Calculated properties

With DFT (PBE), we obtain for TiSiO₄ (Cmmm, orthorhombic) (+1.6% biaxial strain in the (001) plane, other dimensions held) a mean distance to the nearest neighbour of 1.857 Å, a shortest distance from Ti to its first shell of neighbours of 1.934 Å and a longest distance from Ti to its first shell of neighbours of 2.064 Å.